Calculated properties

| formula | symmetry | case | method | remark | result |
|---|---|---|---|---|---|
| Cd5S3Se2 | I-4m2 | +2% uniaxial strain along [001] | DFT (r2SCAN) | - | strain-induced change in total energy 0.865 meV/atom; applied uniaxial stress (σ > 0 for tension) 0.536 GPa |
| GaAl2PAs2 | I-4m2 | +2.4% biaxial strain in the (001) plane | DFT-PBEsol | - | strain-induced change in total energy 8.526 meV/atom; mean in-plane normal stress in the tension-positive convention 2.583 GPa |
| A15 V3Au | - | -1.6% biaxial strain in the (110) plane | PET-MAD-S 1.6 (machine-learned potential) | - | strain-induced change in total energy 5.374 meV/atom; mean in-plane normal stress in the tension-positive convention -3.875 GPa |
| AlNbO4 | Cmmm | +3% uniaxial strain along [100] | DFT-PBEsol | - | strain-induced change in total energy 15.33 meV/atom; applied uniaxial stress (σ > 0 for tension) 15.94 GPa |
| Sc3NiCu2 | Cmmm | -3% biaxial strain in the (001) plane | DFT-PBEsol | doubtful | strain-induced change in total energy 13.66 meV/atom |
| Ga4P2AsSb | P3m1 | -1% uniaxial strain along [1-100] | CAM-B3LYP | - | strain-induced change in total energy 0.990 meV/atom; applied uniaxial stress (σ > 0 for tension) -1.401 GPa |
| rock-salt SrO | Fm-3m | +1.2% shear strain between [001] and [110] | N12 | - | strain-induced change in total energy 0.425 meV/atom; shear stress σs 0.681 GPa |
| Hg4SiGe3Te4 | P3m1 | -2.25% biaxial strain in the (0001) plane | DFT (LDA) | doubtful | strain-induced change in total energy 5.308 meV/atom |
| RuIn3 | P4_2/mnm | +2% biaxial strain in the (110) plane | DFT-PBEsol | - | strain-induced change in total energy 9.412 meV/atom; mean in-plane normal stress in the tension-positive convention 3.320 GPa |
| MoN2 | P63/mmc | +0.8% uniaxial strain along [1-100] | DFT-PBEsol | - | strain-induced change in total energy 0.756 meV/atom; applied uniaxial stress (σ > 0 for tension) 3.678 GPa |
| HfAuGa | F-43m | +3% biaxial strain in the (001) plane | TM | - | strain-induced change in total energy 17.40 meV/atom; mean in-plane normal stress in the tension-positive convention 4.922 GPa |
| Sc2O2S | P-3m1 | -1.5% uniaxial strain along [0001] | DFT-PBEsol | - | strain-induced change in total energy 1.921 meV/atom; applied uniaxial stress (σ > 0 for tension) -2.921 GPa |
| gamma-Ge3N4 | Fd-3m | +2% uniaxial strain along [001] | PET-OMAD-S (machine-learned potential) | - | strain-induced change in total energy 3.357 meV/atom; applied uniaxial stress (σ > 0 for tension) 5.412 GPa |
| AsSeCl | P3m1 | -1.5% biaxial strain in the (0001) plane | rVV10 | - | strain-induced change in total energy 3.342 meV/atom; mean in-plane normal stress in the tension-positive convention -1.480 GPa |
| ferroelectric LiNbO3 | R3c | +2% biaxial strain in the (0001) plane | PET-OMat-S (machine-learned potential) | - | strain-induced change in total energy 5.264 meV/atom; mean in-plane normal stress in the tension-positive convention 3.600 GPa |
| La2InGa3Al4 | Amm2 | -0.8% uniaxial strain along [001] | SevenNet-l3i5 (machine-learned potential) | - | strain-induced change in total energy 0.229 meV/atom; applied uniaxial stress (σ > 0 for tension) -0.425 GPa |
| MgMnNi4Au2N2 | I4/mmm | -3% biaxial strain in the (100) plane | hybrid DFT (HSE06) | not the ground state; doubtful | strain-induced change in total energy 20.14 meV/atom; mean in-plane normal stress in the tension-positive convention -8.966 GPa |
| LaPbO2Br | I4mm | -1% biaxial strain in the (001) plane | DFT (r2SCAN) | - | strain-induced change in total energy 1.744 meV/atom; mean in-plane normal stress in the tension-positive convention -1.258 GPa |
| wurtzite BeSe | P63mc | -1.5% biaxial strain in the (11-20) plane | GFN1-xTB (tight binding) | - | strain-induced change in total energy 5.250 meV/atom; mean in-plane normal stress in the tension-positive convention -3.361 GPa |
| Ta6NiPt3 | Amm2 | +1.5% biaxial strain in the (100) plane, other dimensions held | EAM (force field) | - | strain-induced change in total energy 8.867 meV/atom; mean in-plane normal stress in the tension-positive convention 5.495 GPa |
| CsZn2BO3Cl2 | R32 | -0.5% biaxial strain in the (0001) plane | SevenNet-0 (machine-learned potential) | - | strain-induced change in total energy 0.310 meV/atom; mean in-plane normal stress in the tension-positive convention -0.413 GPa |
| stannite-type CuZn2InS4 | - | +1.6% uniaxial strain along [110] | DFT-PBEsol | - | strain-induced change in total energy 1.304 meV/atom; applied uniaxial stress (σ > 0 for tension) 1.311 GPa |
| RbCl2F | P4/mmm | +1% uniaxial strain along [100] | DFT (r2SCAN) | - | strain-induced change in total energy 0.208 meV/atom; applied uniaxial stress (σ > 0 for tension) 0.247 GPa |
| HgZn3STe3 | P3m1 | +2.4% biaxial strain in the (10-10) plane, other dimensions held | Stillinger-Weber (force field) | - | strain-induced change in total energy 12.82 meV/atom; mean in-plane normal stress in the tension-positive convention 3.004 GPa |